Computed values

Q: What does MS-B86bl give for Ru7Ir (space group Fm-3m) (remark: doubtful: it includes the strain energy of another functional's geometry)?
A: The formation enthalpy is 0.1 eV atom⁻¹.

Q: What does r2SCAN+rVV10 give for BeCd3S2Se2 (space group R3m) (remark: doubtful: it includes the strain energy of another functional's geometry)?
A: The formation enthalpy is -0.7 eV atom⁻¹.

Q: What does HSE give for A15 IrV3 (remark: doubtful: it includes the strain energy of another functional's geometry)?
A: The formation enthalpy is -0.7 eV atom⁻¹.

Q: What does SevenNet-0 (machine-learned potential) give for CrCdTlCl6 (space group P312)?
A: The formation enthalpy is -1.2 eV atom⁻¹.

Task: estimate the PET-OMat-S (machine-learned potential) result for ZnAg2Br2I2 (space group P1).
Answer: formation enthalpy -0.6 eV atom⁻¹

Task: estimate the GGA-PBEsol result for Ir2PdCu3Fe6 (space group P4/mmm).
Answer: formation enthalpy 0.1 eV atom⁻¹

Q: What does PET-OMAD-S (machine-learned potential) give for InAlN2 (space group Pmc21)?
A: The formation enthalpy is -0.7 eV atom⁻¹.

Task: estimate the LAK result for Al2CuAgS4 (space group I-42m) (remark: doubtful: it includes the strain energy of another functional's geometry).
Answer: formation enthalpy -1.0 eV atom⁻¹

Task: estimate the r²SCAN result for Ba3Ag3AlCd2Ge6 (space group F222).
Answer: formation enthalpy -0.4 eV atom⁻¹

Q: What does HSE give for Cu2USi2 (space group P4/nmm) (remark: doubtful: it includes the strain energy of another functional's geometry)?
A: The formation enthalpy is -0.5 eV atom⁻¹.

Task: estimate the r²SCAN result for Ga6BAs7 (space group R3m).
Answer: formation enthalpy -0.3 eV atom⁻¹

Q: What does r²SCAN give for Mn2PbF6 (space group P-31m) (magnetic ordering: ferromagnetic)?
A: The formation enthalpy is -2.8 eV atom⁻¹.

Task: estimate the optB88-vdW result for TiTe3 (space group P21/m) (remark: doubtful: it includes the strain energy of another functional's geometry).
Answer: formation enthalpy -0.5 eV atom⁻¹

Q: What does r2SCAN+D3(BJ) give for As2Sb2S3Te3 (space group P2/m)?
A: The formation enthalpy is -0.1 eV atom⁻¹.

Task: estimate the BLYP result for Mn5Ge2 (space group C2/c) (remark: doubtful: it includes the strain energy of another functional's geometry).
Answer: formation enthalpy 0.2 eV atom⁻¹

Q: What does r2SCAN+D4 give for Sb2S2Te (space group I4/mmm)?
A: The formation enthalpy is -0.1 eV atom⁻¹.

Task: estimate the rev-vdW-DF2 result for HgSbAs (space group C2/m).
Answer: formation enthalpy 0.1 eV atom⁻¹

Q: What does RPA@r2SCAN give for V2Ti2SiGe (space group I4mm)?
A: The formation enthalpy is -0.6 eV atom⁻¹.

Task: estimate the DFT-LDA result for SnCd5Se4Te2 (space group Pmm2) (remark: doubtful: it includes the strain energy of another functional's geometry).
Answer: formation enthalpy -0.2 eV atom⁻¹

Task: estimate the SOGGA result for PdZr2Si2 (space group Immm).
Answer: formation enthalpy -1.1 eV atom⁻¹

Task: estimate the rev-vdW-DF2 result for SnHfSe2Te2 (space group C2/m).
Answer: formation enthalpy -0.6 eV atom⁻¹

Task: estimate the rev-vdW-DF2 result for Sn2ZrS2Te2Se2 (space group C2/m).
Answer: formation enthalpy -0.6 eV atom⁻¹

Task: estimate the MACE-MPA-0 (machine-learned potential) result for MnVBaP2 (space group C2).
Answer: formation enthalpy -0.8 eV atom⁻¹

Task: estimate the MS-PBEl result for NbZrSi2As2 (space group P4mm).
Answer: formation enthalpy -0.7 eV atom⁻¹